Simulation summary

According to r²SCAN, a (010)-oriented surface of In-Sn compound InSn (Cmme) (9.3 Å thick film) has a density of states within about 0.2 eV of the Fermi level of 0.466 states/eV per atom.